DFT results

Calculations on the (10-11) surface of GeSb2Se2Te2 [R-3m] (3.5 Å film) with r2SCAN yield a work function of 4.88 eV.